First-principles data

We ran GGA-PBEsol on a nanosheet of HfTaSn$_{2}$S$_{8}$ (biaxially strained in plane by -0.75%) and found that its average nearest-neighbour interatomic distance is 2.497 angstrom, its thickness excluding van der Waals radii is 3.046 angstrom, its smallest first-neighbour distance of hafnium is 2.521 angstrom and its longest Hf–X distance (X = first-shell neighbor) is 2.562 angstrom. We ran GGA-PBE on lanthanum niobate (space group P$\bar{4}$m2) (keeping the YNbO$_{4}$ lattice) and found that its average nearest-neighbour interatomic distance is 2.148 angstrom and its mean distance between the lanthanum site and the 4 closest atoms is 2.272 angstrom. When MnIr$_{3}$ (space group Cmcm) (+2% biaxial strain parallel to (001), zero out-of-plane strain) is calculated with GGA-PBEsol, the average nearest-neighbour interatomic distance is 2.641 angstrom, the smallest first-neighbour distance of iridium is 2.640 angstrom and the longest Ir–X distance (X = first-shell neighbor) is 2.797 angstrom. When trigonal barium disilicide (shear strain of +1.5% between the [11$\bar{2}$0] and [0001] directions) is calculated with GGA-PBE, the average nearest-neighbour interatomic distance is 2.724 angstrom, the smallest first-neighbour distance of barium is 3.286 angstrom and the longest Ba–X distance (X = first-shell neighbor) is 3.332 angstrom. When Na$_{2}$ZnSe$_{2}$ (space group Ibam) (keeping the Na$_{2}$ZnS$_{2}$ lattice) is calculated with GGA-PBE, the average nearest-neighbour interatomic distance is 2.590 angstrom and the mean distance between the selenium site and the 2 closest atoms is 2.467 angstrom. When CoNiSi2 (space group Pmn21) (+2% biaxial strain in the (001) plane, other dimensions held) is calculated with GGA-PBEsol, the average nearest-neighbour interatomic distance is 2.281 angstrom, the smallest first-neighbour distance of cobalt is 2.294 angstrom and the longest Co–X distance (X = first-shell neighbor) is 2.733 angstrom. We ran r²SCAN on Zn$_{7}$S$_{4}$Se$_{3}$ (space group R3m) (+1.6% biaxial strain parallel to (0001), zero out-of-plane strain) and found that its average nearest-neighbour interatomic distance is 2.381 angstrom, its smallest first-neighbour distance of sulfur is 2.342 angstrom and its longest S–X distance (X = first-shell neighbor) is 2.395 angstrom. We ran LDA on a nanosheet of GaSbSTe$_{2}$ and found that its average nearest-neighbour interatomic distance is 2.716 angstrom, its thickness excluding van der Waals radii is 6.574 angstrom, its cell length a is 3.972 angstrom and its mean distance between the gallium site and the 6 closest atoms is 2.804 angstrom. We ran r²SCAN on Al$_{3}$NAs$_{2}$ (space group P3m1) (keeping the Al$_{3}$NP$_{2}$ lattice) and found that its average nearest-neighbour interatomic distance is 2.124 angstrom and its mean distance between the arsenic site and the 4 closest atoms is 2.316 angstrom. We ran GGA-PBEsol on Na2TaNbO6 (space group R3) (+2% biaxial strain in the (0001) plane, other dimensions held) and found that its average nearest-neighbour interatomic distance is 2.046 angstrom, its smallest first-neighbour distance of tantalum is 1.927 angstrom and its longest Ta–X distance (X = first-shell neighbor) is 2.077 angstrom. We ran GGA-PBEsol on Sr$_{2}$GaVO$_{6}$ (space group Fm$\bar{3}$m) (keeping the Sr$_{2}$InVO$_{6}$ lattice) and found that its average nearest-neighbour interatomic distance is 2.113 angstrom and its mean distance between the gallium site and the 6 closest atoms is 2.052 angstrom. We ran GGA-PBEsol on AlAsS4 (space group Cmmm) (on the lattice of AlVS4) and found that its average nearest-neighbour interatomic distance is 2.299 angstrom and its mean distance between the arsenic site and the 6 closest atoms is 2.356 angstrom. When Cu$_{2}$CdSnO$_{4}$ (space group P$\bar{3}$m1) (+1.5% biaxial strain parallel to (0001), zero out-of-plane strain) is calculated with GGA-PBEsol, the average nearest-neighbour interatomic distance is 1.909 angstrom, the smallest first-neighbour distance of oxygen is 1.758 angstrom and the longest O–X distance (X = first-shell neighbor) is 1.855 angstrom. When rock-salt barium selenide (+3.6% uniaxial deformation along [111], cell otherwise fixed) is calculated with GGA-PBEsol, the average nearest-neighbour interatomic distance is 3.314 angstrom, the smallest first-neighbour distance of barium is 3.314 angstrom and the longest Ba–X distance (X = first-shell neighbor) is 3.314 angstrom. When calcium fluoride (space group P4$_{2}$/mnm) (+3.6% biaxial strain parallel to (001), zero out-of-plane strain) is calculated with GGA-PBE, the average nearest-neighbour interatomic distance is 2.322 angstrom, the smallest first-neighbour distance of calcium is 2.322 angstrom and the longest Ca–X distance (X = first-shell neighbor) is 2.359 angstrom. When Ag$_{7}$Mg (space group P$\bar{6}$m2) (keeping the Li$_{7}$Mg lattice) is calculated with GGA-PBEsol, the average nearest-neighbour interatomic distance is 3.026 angstrom and the mean distance between the silver site and the 12 closest atoms is 3.058 angstrom.